monoclinic HfO2 (P2_1/c), defect pair of a native oxygen interstitial and a niobium-on-hafnium substitution, charge -2, spin 1/2, about C1 symmetry, nucleus: O with 1 Nb at 2.03 Å, 3 Hf at 2.11 to 2.82 Å and 1 O at 2.31 Å, 2.03 Å from the atom with the most spin
functional: DD-PBE0 on HSE06 geometries
¹⁷O A_iso: 0.91 MHz
A_dip(¹⁷O) (A∥ = A_iso + 2A_dip): -4.02 MHz
nuclear quadrupole coupling constant of ¹⁷O: -2.08 MHz
∫(ρ↑ − ρ↓) dV over the atom's Voronoi cell: 0.023 electrons